With r2SCAN with HSE06 band edges, we obtain for Mn$_{\mathrm{Zn}}$ in stannite CuInS$_{4}$Zn$_{2}$ (growth conditions most conducive to defect formation) a formation energy with Fermi level at valence band top (charge +1) of 0.34 eV and a formation energy with Fermi level at valence band top (charge 0) of 0.06 eV. Calculations on O$_{\mathrm{i}}$ in GeO$_{6}$Se$_{2}$ (Pa$\bar{3}$) (growth conditions most conducive to defect formation) with r2SCAN with HSE06 band edges yield a formation energy with Fermi level at valence band top (charge +2) of 0.97 eV. With r2SCAN with HSE06 band edges, we obtain for Mg$_{\mathrm{Cu}}$ in Cu$_{3}$STe$_{3}$V (R3m) (growth conditions most conducive to defect formation) (remark: further charges may be stable) a formation energy with Fermi level at valence band top (charge -1) of 2.24 eV. Calculations on Ba$_{\mathrm{Zn}}$ in barium zinc niobate (P$\bar{3}$m1) (growth conditions most conducive to defect formation) with r2SCAN with HSE06 band edges yield a formation energy with Fermi level at valence band top (charge 0) of 2.89 eV. With r2SCAN with HSE06 band edges, we obtain for Al on Hf's site in HfAs2O7 (P21/c) (in the growth that favours it most) (remark: further charges may be stable) a formation energy with Fermi level at valence band top (charge 0) of 1.89 eV and a formation energy with Fermi level at valence band top (charge -1) of 3.76 eV. Calculations on interstitial Cu in CuNbO3 (P21/c) (in the growth that favours it most) with r2SCAN with HSE06 band edges yield a formation energy with Fermi level at valence band top (charge +2) of 0.19 eV. Calculations on Cd$_{\mathrm{i}}$ in ordered Cd$_{0.5}$Zn$_{0.5}$O (Pna2$_{1}$) (growth conditions most conducive to defect formation) with r2SCAN with HSE06 band edges (remark: further charges may be stable) yield a formation energy with Fermi level at valence band top (charge +2) of -1.55 eV, a formation energy with Fermi level at valence band top (charge +1) of -0.01 eV and a formation energy with Fermi level at valence band top (charge 0) of 1.57 eV. With r2SCAN with HSE06 band edges, we obtain for O$_{\mathrm{i}}$ in γ-tantalum oxynitride (growth conditions most conducive to defect formation) a formation energy with Fermi level at valence band top (charge +2) of -0.94 eV, a formation energy with Fermi level at valence band top (charge +1) of 0.79 eV and a formation energy with Fermi level at valence band top (charge 0) of 2.19 eV. Calculations on Tb on In's site in Ba3In2O6 (I4/mmm) (in the growth that favours it most) with r2SCAN with HSE06 band edges yield a formation energy with Fermi level at valence band top (charge 0) of 0.12 eV. With r2SCAN with HSE06 band edges, we obtain for Al$_{\mathrm{Ti}}$ in Ba$_{2}$HfO$_{6}$Ti (P4mm) (growth conditions most conducive to defect formation) a formation energy with Fermi level at valence band top (charge 0) of 1.47 eV. Calculations on N on Te's site in As2TeSe2 (C2/m) (in the growth that favours it most) with r2SCAN+rVV10 with HSE06 band edges yield a formation energy with Fermi level at valence band top (charge -1) of 3.14 eV. With r2SCAN with HSE06 band edges, we obtain for Ti$_{\mathrm{Al}}$ in Al$_{2}$MgO$_{6}$Ti (R3) (lattice site 3a (0 0 0.21), growth environment most favourable for its incorporation) a formation energy with Fermi level at valence band top (charge 0) of 0.39 eV. With r2SCAN with HSE06 band edges, we obtain for Ti$_{\mathrm{Nb}}$ in Ba$_{2}$Nb$_{2}$O$_{7}$ (Cmc2$_{1}$) (lattice site 4a (0 0.44 0.99), growth environment most favourable for its incorporation) (remark: further charges may be stable) a formation energy with Fermi level at valence band top (charge +1) of 0.53 eV and a formation energy with Fermi level at valence band top (charge -1) of 2.56 eV. With r2SCAN with HSE06 band edges, we obtain for Cr on Hf's site in HfO2 (Pca21) (in the growth that favours it most) a formation energy with Fermi level at valence band top (charge -4) of 19.57 eV. With r2SCAN with HSE06 band edges, we obtain for interstitial O in monoclinic AlNbO4 (C2/m) (in the growth that favours it most) (remark: further charges may be stable) a formation energy with Fermi level at valence band top (charge +2) of 0.10 eV. Calculations on Va$_{\mathrm{H}}$ in K$_{2}$Zn(H$_{2}$P$_{2}$O$_{7}$)$_{2}$·2H$_{2}$O (P$\bar{1}$) (2i, frac. coords. 0.45 0.23 0.43, growth conditions minimizing the defect's E$_{form}$) with r2SCAN with HSE06 band edges yield a formation energy with Fermi level at valence band top (charge +1) of 0.94 eV, a formation energy with Fermi level at valence band top (charge 0) of 2.04 eV and a formation energy with Fermi level at valence band top (charge -1) of 3.92 eV.